DFT results

SrCo2SiGe (space group I4mm) by HSE06 (remark: doubtful: a missing or small moment may come from starting with too little spin, or none) → near-Fermi-level density of states (DOS, window half-width ≈ 0.2 eV) 0.205 states/eV per atom, polycrystalline shear modulus in the Voigt-Reuss-Hill approximation 70.29 GPa, Hill-averaged Young's modulus 164.6 GPa, single-crystal elastic constant C11 232.1 GPa, single-crystal elastic constant C12 41.20 GPa, single-crystal elastic constant C13 49.47 GPa
MnCdS2 (space group P-4m2) by rMGGAC (remark: not the ground state) → magnetic moment 1.25 Bohr magnetons per atom
WMo5N3 (space group P3m1), +3% biaxial strain in the (0001) plane by HSE06 → average volume per atom 12.1 Å^3/atom
ordered NaZn1.5Cd2.5PAs2 (space group Fmm2) by HSE06 → calculated energy band gap 0.56 eV